Computed values

Ti₂PdSn [P4/mmm, #123] by r2SCAN → tin 5p occupation number per atom 3.1, mean energy of the filled tin 5p states measured from the Fermi level -3.40 eV
Cs₃EuSb₂O₆ [P-3m1, #164] by r2SCAN → antimony 5s occupation number per atom 1.3, band center ε_5s − E_VBM of occupied Sb states -6.53 eV, antimony 5p occupation number per atom 1.8, band center ε_5p − E_VBM of occupied Sb states -2.99 eV, oxygen 2p occupation number per atom 5.0, band center ε_2p − E_VBM of occupied O states -2.00 eV
CaCu6Sn6 [Immm] by r2SCAN → copper 3d occupation number per atom 9.8, mean energy of the filled copper 3d states measured from the Fermi level -3.56 eV, tin 5s occupation number per atom 1.6, mean energy of the filled tin 5s states measured from the Fermi level -7.54 eV, tin 5p occupation number per atom 3.0, mean energy of the filled tin 5p states measured from the Fermi level -3.71 eV
zircon-type EuAsO₄ by r2SCAN → europium 5d occupation number per atom 1.1, band center ε_5d − E_VBM of occupied Eu states -2.92 eV, europium 4f occupation number per atom 6.1, band center ε_4f − E_VBM of occupied Eu states -0.88 eV, arsenic 4s occupation number per atom 0.5, band center ε_4s − E_VBM of occupied As states -8.04 eV
Pd₄CuBi [C2/m, #12] by r2SCAN → palladium 4d occupation number per atom 9.4, mean energy of the filled palladium 4d states measured from the Fermi level -2.64 eV, copper 3d occupation number per atom 9.8, mean energy of the filled copper 3d states measured from the Fermi level -2.31 eV, bismuth 6s occupation number per atom 1.7, mean energy of the filled bismuth 6s states measured from the Fermi level -11.55 eV
Ni₃(O₂)₄ [R-3, #148] by r²SCAN+U → nickel 3d occupation number per atom 8.2, mean energy of the filled nickel 3d states measured from the Fermi level -3.73 eV, oxygen 2p occupation number per atom 4.4, mean energy of the filled oxygen 2p states measured from the Fermi level -5.01 eV
Hg2Sn3S8 [C2/m] by r²SCAN+rVV10 → mercury 5d occupation number per atom 9.9, band center ε_5d − E_VBM of occupied Hg states -6.35 eV, tin 5s occupation number per atom 1.2, band center ε_5s − E_VBM of occupied Sn states -7.84 eV, tin 5p occupation number per atom 2.0, sulfur 3p occupation number per atom 4.7
Bi₂In₂Se₅ [P-3m1, #164] by r²SCAN+rVV10 → selenium 4p occupation number per atom 4.5, mean energy of the filled selenium 4p states measured from the Fermi level -3.53 eV
MnTi₂GeO₆ [R3, #146] by r²SCAN+U → manganese 3d occupation number per atom 5.1, band center ε_3d − E_VBM of occupied Mn states -3.62 eV, titanium 3d occupation number per atom 1.9, band center ε_3d − E_VBM of occupied Ti states -4.85 eV, germanium 4s occupation number per atom 1.6, band center ε_4s − E_VBM of occupied Ge states -5.27 eV
Cu₂CoGa [F-43m, #216] by r2SCAN → gallium 4p occupation number per atom 2.9, mean energy of the filled gallium 4p states measured from the Fermi level -3.94 eV
Zr₂TiFe₄As₄ [Pm, #6] by r2SCAN → arsenic 4s occupation number per atom 1.6, mean energy of the filled arsenic 4s states measured from the Fermi level -12.13 eV, arsenic 4p occupation number per atom 3.9, mean energy of the filled arsenic 4p states measured from the Fermi level -4.25 eV
CsPb₂PdBr₈ [P-1, #2] by r²SCAN+rVV10 → cesium 5p occupation number per atom 6.0, band center ε_5p − E_VBM of occupied Cs states -7.15 eV, lead 6s occupation number per atom 2.0, band center ε_6s − E_VBM of occupied Pb states -6.88 eV, lead 6p occupation number per atom 1.4, palladium 4d occupation number per atom 8.7
K₈As₂Po [Immm, #71] by r²SCAN+rVV10 → polonium 6p occupation number per atom 5.3, band center ε_6p − E_VBM of occupied Po states -2.08 eV
ZrAgAl [Pnma, #62] by r2SCAN → zirconium 4d occupation number per atom 3.1, mean energy of the filled zirconium 4d states measured from the Fermi level -1.63 eV, silver 4d occupation number per atom 9.7, mean energy of the filled silver 4d states measured from the Fermi level -5.60 eV, aluminum 3p occupation number per atom 2.6, mean energy of the filled aluminum 3p states measured from the Fermi level -2.46 eV
CaGaO2Br [C2/m] by r2SCAN → bromine 4p occupation number per atom 5.7, band center ε_4p − E_VBM of occupied Br states -1.31 eV
La3NiN [Pnma] by r2SCAN → lanthanum 5d occupation number per atom 2.0, mean energy of the filled lanthanum 5d states measured from the Fermi level -1.74 eV, lanthanum 4f occupation number per atom 0.2, mean energy of the filled lanthanum 4f states measured from the Fermi level -1.78 eV, nickel 3d occupation number per atom 8.8, mean energy of the filled nickel 3d states measured from the Fermi level -1.86 eV
CsCdH [Cmcm, #63] by r²SCAN+rVV10 → cesium 5p occupation number per atom 6.0, mean energy of the filled cesium 5p states measured from the Fermi level -10.58 eV, cadmium 4d occupation number per atom 10, mean energy of the filled cadmium 4d states measured from the Fermi level -9.20 eV, hydrogen 1s occupation number per atom 1.6, mean energy of the filled hydrogen 1s states measured from the Fermi level -3.84 eV
Pd₆Zn₃In [P2₁/m, #11] by r2SCAN → palladium 4d occupation number per atom 9.5, mean energy of the filled palladium 4d states measured from the Fermi level -2.95 eV, zinc 3d occupation number per atom 10, mean energy of the filled zinc 3d states measured from the Fermi level -7.29 eV, indium 5s occupation number per atom 1.1, mean energy of the filled indium 5s states measured from the Fermi level -6.24 eV
Ba4Ag3Te [Pm] by r2SCAN → tellurium 5p occupation number per atom 5.4, mean energy of the filled tellurium 5p states measured from the Fermi level -3.35 eV
NiPdO₃ [C2/c, #15] by r²SCAN+U → nickel 3d occupation number per atom 8.1, band center ε_3d − E_VBM of occupied Ni states -3.45 eV, palladium 4d occupation number per atom 7.9, band center ε_4d − E_VBM of occupied Pd states -4.23 eV, oxygen 2p occupation number per atom 5.0, band center ε_2p − E_VBM of occupied O states -3.87 eV
Sc2Pd9Sb [P4/mmm] by r2SCAN → antimony 5p occupation number per atom 3.0, mean energy of the filled antimony 5p states measured from the Fermi level -4.99 eV
KBeInF₄ [P2₁/m, #11] by r²SCAN+rVV10 → potassium 3p occupation number per atom 6.0, band center ε_3p − E_VBM of occupied K states -13.65 eV, indium 5s occupation number per atom 1.5, band center ε_5s − E_VBM of occupied In states -3.33 eV, indium 5p occupation number per atom 0.8, band center ε_5p − E_VBM of occupied In states -4.27 eV
Ni₆GaSn [P4/mmm, #123] by r2SCAN → tin 5s occupation number per atom 1.5, mean energy of the filled tin 5s states measured from the Fermi level -8.50 eV, tin 5p occupation number per atom 2.9, mean energy of the filled tin 5p states measured from the Fermi level -4.56 eV
Cs₂Rb₃PuO₆ [C2/m, #12] by r²SCAN+U → plutonium 5f occupation number per atom 4.7, band center ε_5f − E_VBM of occupied Pu states -1.44 eV, oxygen 2p occupation number per atom 4.8, band center ε_2p − E_VBM of occupied O states -1.37 eV